First-principles data

Compound, System, Theory, Remark, a_iso(¹⁷O) [MHz], A_dip(¹⁷O) (A∥ = A_iso + 2A_dip) [MHz], ¹⁷O C_Q [MHz], η, Local spin population from Voronoi analysis [electrons], PAW-sphere s spin population of the atom [electrons]
monoclinic HfO2, "defect pair of a substitutional Mg impurity at the Hf site and Li at an interstitial site, charge 0, spin 1/2, about C1 symmetry, nucleus: O with 1 Li at 2.18 Å, 2 Hf at 2.18 to 2.25 Å and 1 Mg at 2.26 Å, with the most spin", HSE06, this charge is never the stable one, -43.2, -123, -14.7, 0.11, 0.830, 0.011